Computed values

zinc telluride, interstitial iron (Fe_i) / r2SCAN+rVV10 with HSE06 band edges / (+2/+1) defect level above the top of the valence band 0.16 eV / (+2/+1) defect level below the bottom of the conduction band 2.16 eV / (+1/0) defect level above the top of the valence band 1.70 eV / donor ionization energy (+1/0) 0.62 eV / acceptor ionization energy (0/-1) 2.06 eV / (0/-1) defect level below the bottom of the conduction band 0.26 eV
monoclinic Ag2GeS3(010) surface (No. 9), top layer Ag, then S / DFT-r2SCAN / direction-averaged surface stress (tensile positive) 0.1 N/m
monoclinic PaSe2S (No. 11) / r2SCAN+rVV10 / exfoliation energy 22.1 meV Å⁻² / E_exfoliation 59 meV per atom / single-layer electronic density of states at the Fermi energy 0.65 per eV per atom / monolayer WF 5.24 eV / net magnetisation M of the isolated layer 0.27 μB per formula unit
phenakite-type dilithium tetrafluoroberyllate(10-11) surface, top layer Be, then Li, from the bulk band edges / DFT-HSE06 / valence band maximum below the vacuum level 10.2 eV